Within r²SCAN+rVV10, SiO2-K2O-B2O3-Na2O glass (19.5 mol% K2O, 5.2 mol% B2O3 and 5.2 mol% Na2O, balance SiO2) (remark: a learned potential made the glass) is found to have an average nearest-neighbor bond length of 2.183 Å and a formation energy per atom (E_form) of -2.74 eV/atom.